First-principles data

Crystal  Symmetry  System  Functional  Remark  Result
ZnO  -  In(Zn), charge +1  HSE06  -  on-site force constant of In (softest direction) 17.6 eV/Å²; on-site force constant of In (intermediate direction) 20.3 eV/Å²; on-site force constant of In (stiffest direction) 20.3 eV/Å²
c-In2O3  -  (C(O)–v(O)) defect complex, charge 0, atom: C with 4 In at 2.11 to 2.21 Å, part of the defect  r2SCAN  -  Bader charge of C (ground state) -1.33 e
c-[C(C)CCHCHCH]* → CCHCHCHCC* on Rh(211)  -  -  optB88-vdW//rev-vdW-DF2  not checked against measurements  reaction energy (each species adsorbed separately) -0.44 eV
gaseous Ti(MeCp)I3⁻  -  doublet, anion of: triiodo(methylcyclopentadienyl)titanium  ωB97X-D3(BJ)  -  Hirshfeld charge on the Ti atom 0.18 e; Hirshfeld charge on the methylcyclopentadienyl ligand -0.21 e; least positive Hirshfeld charge on one I atom -0.34 e; most positive Hirshfeld charge on one I atom -0.32 e; Hirshfeld spin population on the Ti atom 0.86; Hirshfeld spin population on the methylcyclopentadienyl ligand 0.04
acac adlayer/Al3Sc(111) (Al/Sc termination)  -  1.16 nm² cell, acac: acetylacetonate  rev-vdW-DF2  not checked against measurements; the surface itself rearranges  mean formation energy per adsorbate (3.4 per nm², against CH4(g), H2O(g) and H2(g)) 3.32 eV
SiOCN glass (H atomic fraction 11%, model stoichiometry Si40O40N18C10H14)  -  one triplet O2 molecule, at one cell's lowest site, centred 2.95 Å from the nearest atom of the undisturbed glass, closest contact O to H 2.54 Å  PBE0-D3(BJ) on r²SCAN+rVV10 geometries  not checked against measurements; the glass is a bond-switching model; the search can miss sites where the gas takes an electron or reacts  solution energy (from the free gas, negative if bound) -0.23 eV
As-doped Ge (Fd-3m, 3.12 at.% substitutional As, 1.4×10²¹ cm⁻³)  -  periodic array of neutral dopants, at the undoped r2SCAN lattice, no spin-orbit coupling, conduction band edge taken at L  TASK on r²SCAN geometries  the same calculation in HSE06 missed its lab check; the sampled k-points may miss some valleys  rise of the absorption edge (undoped host with as many electrons in jellium) 0.659 eV; optical effective mass (undoped host with as many electrons in jellium) 0.193 m_e; unscreened plasma energy (undoped host with as many electrons in jellium) 3.12 eV
FE-phase ZrO2 (Pca21) with [Y] = 6.25% of cation sites, compensating [V_O] = 1.56% of O sites and the dopants filling consecutive cation c-planes one by one  -  stress-free, Zr30Y2O63 cell  r²SCAN+rVV10  -  lattice constant a 5.262 Å; lattice constant b 5.084 Å; lattice constant c 5.118 Å
a free-standing (111) film of 5 cation layers cut from monoclinic (P21/c) HfO2  -  with 4 × (O replaced by NH) on each face per 49 Å² cell  PBEsol on r²SCAN+rVV10 geometries  not checked against measurements  surface energy (mean of both faces, relative to the crystal and free NH3 and H2O at 0 K) 2.69 J/m2; energy relative to the bulk monoclinic (P21/c) phase and free NH3 and H2O at 0 K 816.3 meV per cation; energy change from the bare film (per O replaced by NH, taking up NH3 and giving off H2O, negative if favorable) 0.978 eV
gaseous HfCl(OH)3  -  -  PBE0-D3(BJ)  -  dipole moment 3.56 D; HOMO energy -8.70 eV; calculated HOMO-LUMO gap 8.06 eV; zero-point energy 100.2 kJ/mol; standard entropy at 298 K 401 J/(mol K); harmonic wavenumber of the strongest infrared band 4018 cm-1
Y3Al5O12 garnet  -  Ru(Al), on the 16a site with 6 O neighbours at a mean 1.92 Å  HSE06  less sure for a partly filled d or f shell; the host's gap may be too narrow  transition level above valence band (+2/+1) 1.62 eV; transition level below conduction band (+2/+1) 4.67 eV; transition level above valence band (+1/0) 2.96 eV; transition level below conduction band (+1/0) 3.33 eV; transition level above valence band (0/-1) 4.38 eV; transition level below conduction band (0/-1) 1.92 eV
Cl occupying the oxygen site in a-InGaZnO4 cooled from the melt at 3 K/ps  -  at an O site originally bonded to Ga at 1.87 Å, Zn at 2.06 Å, In at 2.12 Å, Fermi level at the conduction band minimum, against ½Cl2 and ½O2  DD-PBE0  a learned potential made the glass; not checked against measurements; one site in one model  formation energy (charge +1) 1.43 eV; formation energy (charge -1) 2.16 eV
reaction Ni(CH2CHCH2)(Cp)* + O* → Ni(cyclo[CCHCHCHCH])(CH2CHCH2)* + OH* on Ni(111)  -  -  harmonic transition-state theory on r²SCAN+rVV10//rev-vdW-DF2  the same calculation in rev-vdW-DF2 missed its lab check on barriers; a lower minimum lies just before the saddle  log10 of the forward rate constant in s⁻¹ (200 °C, per site at unit coverages) 4.9; log10 of the forward rate constant in s⁻¹ (300 °C, per site at unit coverages) 6.3; log10 of the forward rate constant in s⁻¹ (400 °C, per site at unit coverages) 7.3
In-Ga-Zn oxide (amorphous, 3:1:1 metal atomic ratio)  -  O atom (neighbours Ga at 1.88 Å (which has 4 O), In at 2.10 Å (4 O), In at 2.12 Å (5 O); 2.56 Å from the defect) at an O vacancy (charge +2; the missing O was bonded to 3 In; nearest metals In at 2.6 Å, In at 2.6 Å, In at 2.7 Å, In at 3.1 Å and In at 3.5 Å)  r2SCAN  such values missed their lab check; a learned potential made the glass  quadrupole coupling C_Q of ¹⁷O 5.57 MHz; field-gradient asymmetry η 0.28
the first transition state in the aqueous cleavage of the Si-N bond of Si(NHSiH3)3-NH2 (a cluster model of silicon nitride) by H2F3⁻  -  3 further explicit waters, etchant at 1 mol/L, associative path; at this point: Si-F forms  B3LYP-D4/C-PCM  -  Si-N distance (bond to the leaving group) 1.845 Å; magnitude of the imaginary frequency 81 cm-1; Si-F distance (forming bond) 2.392 Å; angle between the forming bond and the bond to the leaving group 78 degrees
dissociation of ClO3F⁻ into ClO3⁻ and F in the gas phase  -  -  ωB97M-V//ωB97X-D3(BJ)  not checked against measurements  dissociation energy at 0 K 1.29 eV
clean Mo(110)  -  MoO2Cl2 adsorbed on a full inhibitor layer of 1,2,4-triazole (bound by triazole → C2H3N3*; 2.6 per nm²), 1.54 nm² cell  transition-state theory on optB88-vdW//r²SCAN+rVV10  not checked against measurements; with estimated vibrations  Arrhenius activation energy of molecular desorption (400 °C) 2.45 eV; log10 of the rate constant of molecular desorption in s⁻¹ (250 °C) -5.5; log10 of the rate constant of molecular desorption in s⁻¹ (400 °C) -0.2; log10 of the rate constant of molecular desorption in s⁻¹ (550 °C) 3.2
gas-phase reaction Zn(C2H5)(dmap) → Zn(C2H5)(CH3) + CH3N(CH3)CH2CHO  -  dmap: 1-dimethylamino-2-propoxide  transition-state theory on ωB97M-V//PBE0-D3(BJ) with Lindemann falloff  this method missed its lab check on main-group rates  log10 of the rate constant in s⁻¹ (300 °C, in 100 Pa of N2) -4.6
one Pt atom on free-standing pristine monolayer 1H-WSe2  -  at the transition state for passing through  r²SCAN+rVV10  -  distance from the sheet's mid-plane 0.30 Å; Bader charge of Pt -0.33 e; Hirshfeld moment of Pt 0.00 μB; net spin moment 0 μB; shortest Pt-Se distance 2.42 Å; shortest Pt-W distance 2.48 Å
gas-phase dissociation SiF3(NEt2)⁺ → SiF2(NEt2) + F⁺  -  -  ωB97M-V//ωB97X-D3(BJ)  not checked against measurements  dissociation energy at 0 K 15.77 eV
free pair of neutral bromine and indium atoms  -  lowest electronic state found, relative to the separate atoms  scalar-relativistic MP2  not checked against measurements  interaction energy (0.45 Å apart) 3475.6 eV; interaction energy (0.5 Å apart) 2503.5 eV; interaction energy (0.6 Å apart) 1411.9 eV; interaction energy (0.7 Å apart) 852.0 eV; interaction energy (0.8 Å apart) 522.1 eV; interaction energy (0.9 Å apart) 318.4 eV
the gas-phase dissociation SiMeBr⁻ → SiBr + CH3⁻  -  -  ωB97M-V//ωB97X-D3(BJ)  not checked against measurements  dissociation energy at 0 K 3.99 eV
oxygen vacancy with 2 incorporated fluorine atoms near the interface of amorphous Al2O3 on amorphous In3GaZn2O8  -  0.4 Å into the amorphous In3GaZn2O8 from interface 1  r2SCAN  one site in one model; a lower structure may be missing; not checked against measurements  binding energy (positive if bound) relative to 2 separate atoms of interstitial F 5.9 Å into the amorphous In3GaZn2O8 (Fermi level at the VBM of amorphous In3GaZn2O8) 0.89 eV; binding energy (positive if bound) relative to 2 separate atoms of interstitial F 5.9 Å into the amorphous In3GaZn2O8 (Fermi level at mid-gap of amorphous In3GaZn2O8) 0.89 eV; binding energy (positive if bound) relative to 2 separate atoms of interstitial F 5.9 Å into the amorphous In3GaZn2O8 (Fermi level at the CBM of amorphous In3GaZn2O8) 0.89 eV
an isolated pair of neutral Na and Hg atoms  -  lowest electronic state found, positive if the Hg end is positive  scalar-relativistic r²SCAN  -  dipole moment (0.25 Å apart) -3.97 D; dipole moment (0.3 Å apart) -3.88 D; dipole moment (0.35 Å apart) -1.39 D; dipole moment (0.4 Å apart) -1.48 D; dipole moment (0.45 Å apart) -0.34 D; dipole moment (0.5 Å apart) 0.90 D
the reaction SiF* → F* + Si* on Si/Ti-terminated Ti5Si3(0001)  -  -  rev-vdW-DF2  this method missed its lab check; the program warned about an electronic state  activation barrier from the adsorbed reactant 0.15 eV
dissociation of adsorbed CH3CCHCCH3 into CH3CCHCCH2* and H* on Al-terminated RuAl(100)  -  -  rev-vdW-DF2  this method missed its lab check  activation barrier from the adsorbed reactant 1.24 eV
amorphous-phase SiO2  -  reaction Si-O + HF → Si-F + H-O of one molecule with one Si-O bond, at one 1.65 Å bond picked for a low product, with the attacked Si bonded to 4 O, and the leaving O to 2 Si at an angle of 157° to the bond  r²SCAN on r²SCAN+rVV10 geometries  barely checked against measurements; a learned potential made the glass; probably about 0.2 eV too low, to judge by coupled cluster on molecules  transition-state energy (relative to the free gas and the empty glass) 0.74 eV; activation barrier (from the molecule's lowest state beside the bond) 0.85 eV
Si  -  Sc(i), charge 0, spin 3/2, about Td symmetry, nucleus: Si with 4 Si at 2.35 to 2.36 Å, 5.96 Å from the atom with the most spin, mean of 12 alike  PBEsol on HSE06 geometries  the ground state is unsure; sensitive to the k-mesh; the isotropic part lacks core polarization  isotropic ²⁹Si hyperfine coupling a -6.64 MHz; axial ²⁹Si hyperfine coupling b (A∥ = a + 2b) -0.21 MHz
bare W(110)  -  Hf atom (in Br4Hf; bonded to 4 Br, and to 4 W of the surface) of reacted HfBr4 (split into Br2Hf (on W) and 2 × Br (on W)), coverage 0.88 per nm²  r²SCAN+rVV10  other products may be lower  shortest bond length Hf-Br 2.59 Å; longest bond length Hf-Br 3.23 Å; shortest bond length Hf-W (to the surface) 2.75 Å; longest bond length Hf-W (to the surface) 3.10 Å; height above the adsorbate-free surface's top heavy atom 2.2 Å
amorphous InZnO_x (In/Zn = 1/3)  -  Zn atom (bonded to 3 O; to 4 O without the defect; 2.44 Å from the defect) at an O vacancy (charge 0; the missing O was bonded to 1 In and 3 Zn; nearest metals Zn at 1.7 Å, Zn at 1.8 Å, In at 2.0 Å, Zn at 2.4 Å and In at 3.3 Å)  HSE06 on r²SCAN geometries  such values missed their lab check; a learned potential made the glass  quadrupole coupling C_Q of ⁶⁷Zn 47.3 MHz
SiCl2N(CH3)2* decomposition to N(CH3)2* and SiCl2* over the Si-terminated (210) facet of TiSi (lattice parameters ordered b < c < a)  -  -  harmonic transition-state theory on rev-vdW-DF2  this method missed its lab check on barriers  log10 of the forward rate constant in s⁻¹ (200 °C) 6.4; log10 of the forward rate constant in s⁻¹ (300 °C) 7.7; log10 of the forward rate constant in s⁻¹ (400 °C) 8.6; log10 of the backward rate constant in s⁻¹ (300 °C, per site at unit coverages) 10.2
RhAl  #221  freestanding [100]-oriented nanowire, 1.46 nm in diameter,, 38 atoms per repeat, as Al19Rh19  PBEsol on rescaled r²SCAN geometries  this method missed its lab check on elements' work functions  work function 4.24 eV